Task: estimate the LAK on r2SCAN geometries result for an O atom (neighbours Ga at 1.85 Å (which has 4 O), Ga at 1.86 Å (3 O), In at 2.22 Å (5 O); 3.1 Å from the defect) at an O vacancy (charge +1; the missing O was bonded to 2 In and 1 Ga; nearest metals Ga at 1.8 Å, In at 2.4 Å, In at 3.0 Å, Zn at 3.1 Å and In at 3.4 Å) in reduced-density amorphous InGaZnO₄ (ρ = 5.53 g cm⁻³) (remark: not checked against measurements; a learned potential made the glass; it may ionize in a larger cell; this form is never the stable one in HSE06).
Answer: ¹⁷O isotropic hfcc -81.0 MHz, ¹⁷O hyperfine tensor eigenvalue closest to zero -74.1 MHz, ¹⁷O hyperfine coupling A_yy (intermediate-magnitude principal value) -74.4 MHz and largest-magnitude ¹⁷O A-tensor principal component -94.5 MHz